Computed values

With MEAM (force field), we obtain for NiPt (Pm$\bar{3}$m, #221) (pressurized to 1.5 GPa) a H − H(CuPt-type) of 260.1 meV atom⁻¹. Calculations on B2 W$_{0.5}$Mo$_{0.5}$ (pressurized to 6 GPa) with GGA-PBE (remark: doubtful: it includes the strain energy of another functional's geometry) yield a H − H(CuPt-type) of -418.6 meV atom⁻¹.